Calculated properties

When Li16TaNbP8O (R3) (+1% equibiaxial strain in (0001)) is calculated with GGA-PBEsol, the strain-induced change in total energy is 0.643 meV per atom and the average in-plane stress (σ_xx + σ_yy)/2 (tensile > 0) is 0.838 GPa.